Computed values

r²SCAN gives Y replacing Sn (YSn) in α-PbO2-type stannic oxide (1 in 8) a lattice constant a of 4.815 Å, a lattice constant b of 5.774 Å, a lattice constant c of 5.294 Å, a mean distance from the doped site to its 6 nearest neighbours of 2.236 Å and a change in volume per atom of 3.360 %. HSE06 gives a film, in (101) orientation, of Ta$_3$WRu$_2$ (about 9 Å thick ({310} on the underlying cubic axes), with Co for the outermost Ru) (remark: doubtful) a work function of 4.53 eV. r²SCAN+rVV10 predicts that Cd replacing Al (CdAl) (site 1 of 3) in Sr$_2$MgIn$_3$Al$_4$ in No. 115 (1 in 16) has a substitution energy of -0.25 eV. r²SCAN+D4 gives a neutral Al antisite on the Ga site (AlGa) in GaAl$_2$N$_3$ in No. 129 (48-atom cell, from the pure elements) (remark: doubtful: it includes the strain energy of another functional's geometry) a formation energy of -2.51 eV. N12-SX predicts that a (11-20)-oriented Sn$_3$SeTe$_2$ surface in No. 164 (8.7 Å film) has a calculated band gap of 1.12 eV. PBEsol predicts that RhPd$_4$ in No. 166 (remark: without LO-TO splitting) has a highest zone-center phonon frequency of 237 cm⁻¹. r²SCAN+rVV10 gives Ni replacing Co (NiCo) in CoAuSn$_6$ in No. 148 (1 in 4) a density of states within about 0.4 eV of the Fermi level of 0.429 states/eV per atom. r²SCAN gives a neutral Mg antisite on the Al site (MgAl) in Ca$_3$Mg$_2$Al in No. 10 (48-atom cell) a mean outward shift of the defect site's first shell of neighbours of 0.087 Å and a largest shift of a host atom of 0.116 Å. PBEsol predicts that Au replacing Co (AuCo) (next to 8 Co and 4 Ni) in Co$_5$Ni$_4$ in No. 139 (1 in 15) (remark: doubtful) has a net spin moment of the cell of 29.94 μB. GLLB-SC gives Ga2Te2Se in Cc (remark: doubtful) a mean electron effective mass of 0.30 electron masses. HISS+SOC gives ScAgTe$_2$ in No. 160 a calculated band gap of 1.01 eV. rVV10 gives Ta replacing Mo (Ta$_\text{Mo}$) (site 1 of 2) in TiMo$_2$VS$_8$ in No. 156 (1 in 6) a substitution energy of -0.55 eV. HSE12s predicts that MgYScAl in No. 216 has a density of states within about 0.4 eV of the Fermi level of 0.526 states/eV per atom. HSE06+D3(BJ) predicts that a neutral missing Se atom (VSe) (site 3 of 3) in ordered PtS$_{0.8}$Se$_{1.2}$ in No. 164 (60-atom cell, from the pure elements) (remark: doubtful: it includes the strain energy of another functional's geometry) has a formation energy of 2.48 eV. HSE06 gives a neutral Y self-interstitial (Y$_\text{i}$) in YCuSi in No. 194 (24-atom cell) a density of states within about 0.4 eV of the Fermi level of 0.385 states/eV per atom. HSE12s gives a (11-20)-oriented Co$_2$AgCu surface in No. 160 (6.5 Å film) (remark: doubtful: the cells may be in different spin or electronic states, so their differences needn't come from the stated change) a work function of 3.99 eV. PBEsol gives a (110)-oriented Mg$_3$ScNi$_4$ surface in No. 123 (8.7 Å film) a calculated band gap of 0.00 eV. PBEsol predicts that a (110)-oriented Ti$_5$Ni$_3$ surface in No. 123 (4.2 Å film) has a work function of 3.95 eV. HSE06+D3(BJ) predicts that a neutral H interstitial in Hf3ZrSe6Te2 in P2/m (24-atom cell) has a density of states within about 0.4 eV of the Fermi level of 0.132 states/eV per atom. LDA predicts that Sr$_4$NbSb$_3$O$_{14}$ in No. 8 (remark: doubtful: it includes the strain energy of another functional's geometry) has an energy of mixing from Sr2Nb2O7 and Sr2Sb2O7 in the Cmc21 structure of -8.429 meV/atom. r²SCAN gives Ca$_2$BiPO$_6$ in No. 36 a density of 4.889 g/cm³, a mean distance to the nearest neighbour of 1.884 Å, a lattice constant a of 8.767 Å, a lattice constant b of 11.76 Å, a lattice constant c of 5.482 Å and a mean distance from P to its 4 nearest neighbours of 1.547 Å. HSE06 gives the (110) surface of Mg4Ag5Bi in P4/mmm (9.5 Å film) a density of states within about 0.2 eV of the Fermi level of 0.280 states/eV per atom. HSE06 predicts that a (11-20)-oriented Pt$_2$CuIn$_4$ surface in No. 166 (6.4 Å film) has a calculated band gap of 0.00 eV. HSE06 gives As replacing Te (AsTe) (next to 1 Cd, 2 Mg and 1 Zn) in MgCdZn$_2$Te$_4$ in No. 6 (6.25% As) (remark: doubtful) a net spin moment of the cell of 1 μB.